Calculated properties

compound; symmetry; case; measured; theory; remark; result
CdInSbSe; R3m; on the lattice of CdInAsSe; -; LDA; -; computed band gap E_g 0.00 eV
YCdInO4; R3m; -; -; PBEsol; without LO-TO splitting; ω_max(Γ) 609 cm⁻¹
Ba3Zn; P4/mmm; -; -; HSE06; -; atomic volume 50.6 Å^3/atom
w-BN; P63mc; +0.75% shear strain between [11-20] and [1-100]; -; non-SCC DFTB (tight binding); -; lowest optical-branch frequency at the BZ center (negative for an imaginary mode) 461.5 cm⁻¹
ScAl2N3; P-6m2; +1.5% uniaxial strain along [1-100]; -; HSE06; -; "computed E_g (direct) 3.688 eV; total energy per atom referenced to zero strain 1.499 meV/atom; uniaxial stress (+ tensile, − compressive) 2.691 GPa"
ZrVNbN3; P3m1; at the lattice parameters of ZrTiNbN3; -; r²SCAN; -; density of states within about 0.2 eV of the Fermi energy 0.623 states/eV per atom
TiMo5; Cmmm; -; -; vdW-DF3-opt2; -; atomic volume 15.5 Å^3/atom
ZnHg3SSe2Te; Pmm2; -; -; Stillinger-Weber (force field); -; atomic volume 27.0 Å^3/atom
CsCaLaCl6; P312; -; -; PBEsol; -; "lowest optical-branch frequency at the BZ center (negative for an imaginary mode) 29.66 cm⁻¹; average ε_∞ 2.535; polarization-averaged long-wavelength refractive index 1.592; refractive index difference n_e − n_o -0.067"
SrCaAg2Ga2; P-3m1; -; -; PBEsol; -; atomic volume 23.1 Å^3/atom
IrRh3; Pmmm; -; -; r²SCAN; -; "total EPC strength λ 0.422; electron mean free path λ (300 K) 6.804 nm"
Sn5C; P3m1; -; -; r²SCAN; -; atomic volume 28.7 Å^3/atom
BaBeSi; Pnma; -; -; LDA; -; lowest optical-branch frequency at the BZ center (negative for an imaginary mode) 52.61 cm⁻¹
double perovskite Sr2AlNbO6; -; biaxially strained by +1% in the (111) plane; -; PBEsol; -; lowest optical-branch frequency at the BZ center (negative for an imaginary mode) -42.56 cm⁻¹
CaZnAuAl; Cmc2_1; -; -; PET-OMat-S (machine-learned potential); -; ΔE_f -0.52 eV/atom
Ca2NbO4; I4/mmm; -; -; r²SCAN; -; "calculated density 4.174 g/cm3; average nearest-neighbor distance 2.060 angstrom; lattice parameter a 3.970 angstrom; c 11.97 angstrom; average of the 9 shortest interatomic distances from the Ca site 2.674 angstrom"
MgCuO2; P4/mmm; -; -; PBEsol; -; ΔE_f -1.46 eV/atom
Ni4AuAl3; P4/mmm; -; -; LDA; -; density of states within about 0.2 eV of the Fermi energy 0.446 states/eV per atom
NbSnS2Se2; P-3m1; -; -; rVV10; -; computed band gap E_g 0.00 eV
Zn2Sn2As3Sb; C2; biaxially strained by -1.6% in the (001) plane; -; HSE06; -; computed band gap E_g 0.53 eV
Mo2GaC MAX phase; P6_3/mmc; biaxially strained by +1% in the (0001) plane; -; HSE06; -; "density of states within about 0.2 eV of the Fermi energy 0.445 states/eV per atom; total energy per atom referenced to zero strain 1.604 meV/atom; average in-plane stress (tensile positive) 1.834 GPa"
HfTaCSb; P6_3mc; -; -; PET-OMat-S (machine-learned potential); -; lowest optical-branch frequency at the BZ center (negative for an imaginary mode) 60.53 cm⁻¹
ZrV2Mo3; Cmmm; -; -; optB86b-vdW; -; density of states within about 0.2 eV of the Fermi energy 0.998 states/eV per atom
rock-salt SrO; -; -0.8% strain applied along the [111] axis; unstrained SrO (Fm-3m): refractive index 1.871 (at 589 nm); HSE06+BSE; -; BSE refractive index at 589 nm 2.078